Computed values

Task: estimate the BEEF-vdW on rev-vdW-DF2 geometries result for an ordered monolayer of the alkyne C6H10 (R-C≡CH → RCC* + ½ H2, R = butyl) on clean Ta(110) (4.35 molecules per nm², 1 per cell) (remark: this kind of calculation missed its lab check; such changes were mostly too negative).
Answer: work function change upon coating -0.90 eV

Task: estimate the r²SCAN+rVV10//rev-vdW-DF2 result for TiBr<sub>4</sub>* → TiBr<sub>3</sub>* + Br* on Al-terminated Al<sub>3</sub>Ti(110) with 17.1 Al/nm² preadsorbed (1.4 nm² cell) (remark: the same calculation in rev-vdW-DF2 missed its lab check on clean surfaces' barriers; DFT didn't follow the whole path).
Answer: E<sub>TS</sub> − E<sub>IS</sub>, with the adsorbed reactant as initial state 0.07 eV and transition-state energy referenced to the vapor-phase reactant -0.60 eV

Task: estimate the PBEsol result for the band of the skeletal bend at CH bonded to two C and Ru (mixed with the bend of CH bonded to two C and Ru; skeletal bend at Ru bonded to five C and two O; one mode per cell) at the reacting site before the step O-H* + O-Ru(C5H5)* → (O)2Ru* + CpH (earlier: RuCp2 binds at O-H and loses Cp as CpH) on a-SiO<sub>2</sub> (4.1 OH/nm²) (1.5 nm² cell) (remark: not checked against measurements; one small patch, and a learned potential made the glass).
Answer: integrated IR absorption intensity per cell, polarised along the surface normal 0.4 km/mol

Q: What does rev-vdW-DF2 give for the reaction Ru(cymene)(tmm)* → Ru(cyclo[C(CH(CH3)2)CHCHC(CH2)CHCH])(tmm)* + H* on Ru(0001) precovered with 5.0 O per nm² (1.59 nm² cell, cymene: p-cymene, tmm: trimethylenemethane) (remark: this method missed its lab check on clean surfaces' barriers)?
A: The E<sub>TS</sub> − E<sub>IS</sub>, with the adsorbed reactant as initial state is 0.51 eV and the ΔΔE_TS (covered − clean, each vs. gas phase) is 0.44 eV.

Q: What does RPBE on rescaled r²SCAN geometries give for cleavage on the (110) plane of HfSi<sub>2</sub> [Cmcm, #63] (C49 structure, axes c < a < b, cut between atomic planes 0.70 Å apart, with Si outermost on both sides, reconstructed in a cell of 3.64 × 15.05 Å) (remark: not checked against measurements; may be of another magnetic state; may depend on the slab's thickness; the slab may have begun to change phase, so it may depend on the thickness)?
A: The relaxed work of separation W<sub>sep</sub> for the lowest-energy structure found with r2SCAN (both surfaces combined) is 3.09 J/m^2.

Q: What does CCSD(T)//ωB97X-D3(BJ) give for the gas-phase dissociation InBr3(NCMe) → InBr3 + MeCN (NCMe: acetonitrile) (remark: not checked against measurements)?
A: The D_0 is 0.87 eV.

Q: What does r2SCAN give for an O atom (bonded to 1 In, 1 Ga and 1 Zn; 2.92 Å from the defect) at an O vacancy holding one H (charge +1; as H on metal; the missing O was bonded to 1 In, 1 Ga and 1 Zn; nearest metals Zn at 1.8 Å, In at 2.0 Å, Ga at 2.5 Å, Ga at 3.3 Å and In at 3.7 Å) in InGaZnO<sub>4</sub> (amorphous, quench rate = 3 K/ps) (remark: such values missed their lab check; a learned potential made the glass; the sign means little, as η is near 1)?
A: The ¹⁷O quadrupole coupling constant (C_Q) is 3.50 MHz and the quadrupolar asymmetry is 0.93.

Q: What does r2SCAN give for a Ga atom (bonded to 4 O; 3.87 Å from the defect) at interstitial H (charge -1; as H on metal; nearest metals Ga at 1.7 Å, Ga at 1.8 Å, Ga at 2.7 Å, Ga at 2.9 Å and Zn at 3.2 Å) in non-crystalline In–Ga–Zn oxide with [In]:[Ga]:[Zn] = 1:4:1 (remark: such values missed their lab check; a learned potential made the glass; usually not the lowest form at this charge)?
A: The ⁷¹Ga quadrupolar coupling constant C_Q is -8.6 MHz and the quadrupolar asymmetry is 0.73.